Simulation summary

Task: estimate the DFT (r2SCAN) result for Ca2NiIrZn [Imm2, no. 44] (remark: metallic, and in good metals electrons carry most of the heat).
Answer: bulk over shear modulus 2.24, longitudinal sound speed 4.35 km/s, transverse sound speed 2.30 km/s, mean sound speed 2.57 km/s, Debye temperature 285 K and minimum lattice thermal conductivity 0.69 W/(m K)

Q: What does DFT (r2SCAN) give for CuSnVS4 [Imma, no. 74]?
A: The bulk over shear modulus is 2.05, the longitudinal sound speed is 5.62 km/s, the transverse sound speed is 3.05 km/s, the mean sound speed is 3.41 km/s, the Debye temperature is 380 K and the minimum lattice thermal conductivity is 0.91 W/(m K).

Q: What does DFT (r2SCAN) give for Co5Ni3 [Cmmm, no. 65] (remark: metallic, and in good metals electrons carry most of the heat)?
A: The bulk over shear modulus is 2.93, the longitudinal sound speed is 5.89 km/s, the transverse sound speed is 2.85 km/s, the mean sound speed is 3.21 km/s, the Debye temperature is 434 K and the minimum lattice thermal conductivity is 1.3 W/(m K).

Task: estimate the DFT (r2SCAN) result for Ca2Co3Rh2B4 [Fmmm, no. 69] (remark: metallic, and in good metals electrons carry most of the heat).
Answer: bulk over shear modulus 1.59, longitudinal sound speed 6.96 km/s, transverse sound speed 4.07 km/s, mean sound speed 4.51 km/s, Debye temperature 587 K and minimum lattice thermal conductivity 1.6 W/(m K)

Q: What does DFT (r2SCAN) give for Sr2Ag3Ga2 [Cmcm] (remark: metallic, and in good metals electrons carry most of the heat)?
A: The bulk over shear modulus is 2.62, the longitudinal sound speed is 3.42 km/s, the transverse sound speed is 1.72 km/s, the mean sound speed is 1.93 km/s, the Debye temperature is 199 K and the minimum lattice thermal conductivity is 0.46 W/(m K).

Task: estimate the DFT (r2SCAN) result for Sc2Ga2Al [P4/mbm, no. 127] (remark: metallic, and in good metals electrons carry most of the heat).
Answer: bulk over shear modulus 1.41, longitudinal sound speed 6.20 km/s, transverse sound speed 3.74 km/s, mean sound speed 4.14 km/s, Debye temperature 465 K and minimum lattice thermal conductivity 1.1 W/(m K)

Task: estimate the DFT (r2SCAN) result for YScZnIn [F-43m, no. 216] (remark: metallic, and in good metals electrons carry most of the heat).
Answer: bulk over shear modulus 1.89, longitudinal sound speed 4.56 km/s, transverse sound speed 2.54 km/s, mean sound speed 2.83 km/s, Debye temperature 298 K and minimum lattice thermal conductivity 0.67 W/(m K)

Q: What does DFT (r2SCAN) give for SrZn2N2 [P-3m1, no. 164]?
A: The bulk over shear modulus is 1.47, the longitudinal sound speed is 6.18 km/s, the transverse sound speed is 3.69 km/s, the mean sound speed is 4.09 km/s, the Debye temperature is 512 K and the minimum lattice thermal conductivity is 1.3 W/(m K).

Q: What does r2SCAN+U give for LaCrO4 [I41/amd]?
A: The bulk over shear modulus is 3.30, the longitudinal sound speed is 5.83 km/s, the transverse sound speed is 2.71 km/s, the mean sound speed is 3.05 km/s, the Debye temperature is 368 K and the minimum lattice thermal conductivity is 1.0 W/(m K).

Task: estimate the DFT (r2SCAN) result for Zr8Co2N [C2/m] (remark: metallic, and in good metals electrons carry most of the heat).
Answer: bulk over shear modulus 2.14, longitudinal sound speed 5.17 km/s, transverse sound speed 2.77 km/s, mean sound speed 3.10 km/s, Debye temperature 346 K and minimum lattice thermal conductivity 0.84 W/(m K)

Q: What does DFT (r2SCAN) give for Ni6CuSb [P-6m2] (remark: metallic, and in good metals electrons carry most of the heat)?
A: The bulk over shear modulus is 2.63, the longitudinal sound speed is 5.48 km/s, the transverse sound speed is 2.75 km/s, the mean sound speed is 3.09 km/s, the Debye temperature is 405 K and the minimum lattice thermal conductivity is 1.2 W/(m K).

Q: What does DFT (r2SCAN) give for V5Cr4Ir [P4/mmm, no. 123] (remark: metallic, and in good metals electrons carry most of the heat)?
A: The bulk over shear modulus is 1.97, the longitudinal sound speed is 5.45 km/s, the transverse sound speed is 3.00 km/s, the mean sound speed is 3.35 km/s, the Debye temperature is 426 K and the minimum lattice thermal conductivity is 1.2 W/(m K).

Q: What does DFT (r2SCAN) give for Mn2Au3 [I4/mmm, no. 139] (remark: metallic, and in good metals electrons carry most of the heat)?
A: The bulk over shear modulus is 3.64, the longitudinal sound speed is 3.52 km/s, the transverse sound speed is 1.58 km/s, the mean sound speed is 1.78 km/s, the Debye temperature is 208 K and the minimum lattice thermal conductivity is 0.57 W/(m K).

Q: What does DFT (r2SCAN) give for Y3Ir2PdAl3 [P-62m, no. 189] (remark: metallic, and in good metals electrons carry most of the heat)?
A: The bulk over shear modulus is 3.11, the longitudinal sound speed is 4.61 km/s, the transverse sound speed is 2.19 km/s, the mean sound speed is 2.46 km/s, the Debye temperature is 273 K and the minimum lattice thermal conductivity is 0.70 W/(m K).

Task: estimate the DFT (r2SCAN) result for Pd7Ga2Sn [I4/mmm, no. 139] (remark: metallic, and in good metals electrons carry most of the heat).
Answer: bulk over shear modulus 3.35, longitudinal sound speed 4.57 km/s, transverse sound speed 2.11 km/s, mean sound speed 2.38 km/s, Debye temperature 280 K and minimum lattice thermal conductivity 0.77 W/(m K)

Task: estimate the DFT (r2SCAN) result for V2MoRu5 [Fmm2, no. 42] (remark: metallic, and in good metals electrons carry most of the heat).
Answer: bulk over shear modulus 3.23, longitudinal sound speed 6.09 km/s, transverse sound speed 2.85 km/s, mean sound speed 3.21 km/s, Debye temperature 398 K and minimum lattice thermal conductivity 1.1 W/(m K)

Task: estimate the DFT (r2SCAN) result for Ca2PdSn8 [P4/mmm, no. 123] (remark: metallic, and in good metals electrons carry most of the heat).
Answer: bulk over shear modulus 2.78, longitudinal sound speed 3.49 km/s, transverse sound speed 1.72 km/s, mean sound speed 1.93 km/s, Debye temperature 195 K and minimum lattice thermal conductivity 0.44 W/(m K)

Task: estimate the DFT (r2SCAN) result for Nb2V3Cr [R-3m] (remark: metallic, and in good metals electrons carry most of the heat).
Answer: bulk over shear modulus 3.14, longitudinal sound speed 6.37 km/s, transverse sound speed 3.01 km/s, mean sound speed 3.39 km/s, Debye temperature 411 K and minimum lattice thermal conductivity 1.1 W/(m K)

Task: estimate the DFT (r2SCAN) result for BaLaAgO3 [P2_1/m, no. 11].
Answer: bulk over shear modulus 4.60, longitudinal sound speed 4.15 km/s, transverse sound speed 1.70 km/s, mean sound speed 1.93 km/s, Debye temperature 210 K and minimum lattice thermal conductivity 0.56 W/(m K)

Q: What does DFT (r2SCAN) give for Ti16C5N3 [Cm, no. 8] (remark: metallic, and in good metals electrons carry most of the heat)?
A: The bulk over shear modulus is 1.97, the longitudinal sound speed is 7.72 km/s, the transverse sound speed is 4.24 km/s, the mean sound speed is 4.73 km/s, the Debye temperature is 601 K and the minimum lattice thermal conductivity is 1.6 W/(m K).

Q: What does DFT (r2SCAN) give for Ba2Sr6Ag [Fm-3m, no. 225] (remark: metallic, and in good metals electrons carry most of the heat)?
A: The bulk over shear modulus is 2.11, the longitudinal sound speed is 2.58 km/s, the transverse sound speed is 1.39 km/s, the mean sound speed is 1.55 km/s, the Debye temperature is 121 K and the minimum lattice thermal conductivity is 0.21 W/(m K).

Q: What does DFT (r2SCAN) give for Sr2MgGa [P4/mmm] (remark: metallic, and in good metals electrons carry most of the heat)?
A: The bulk over shear modulus is 1.51, the longitudinal sound speed is 3.78 km/s, the transverse sound speed is 2.24 km/s, the mean sound speed is 2.48 km/s, the Debye temperature is 231 K and the minimum lattice thermal conductivity is 0.45 W/(m K).

Q: What does DFT (r2SCAN) give for ScZr3In4 [P4/mmm, no. 123] (remark: metallic, and in good metals electrons carry most of the heat)?
A: The bulk over shear modulus is 1.76, the longitudinal sound speed is 4.71 km/s, the transverse sound speed is 2.68 km/s, the mean sound speed is 2.98 km/s, the Debye temperature is 316 K and the minimum lattice thermal conductivity is 0.71 W/(m K).

Task: estimate the r2SCAN+rVV10 result for C10H8N2O4Zn [P-1, no. 2].
Answer: bulk over shear modulus 2.09, longitudinal sound speed 3.59 km/s, transverse sound speed 1.94 km/s, mean sound speed 2.16 km/s, Debye temperature 303 K and minimum lattice thermal conductivity 0.92 W/(m K)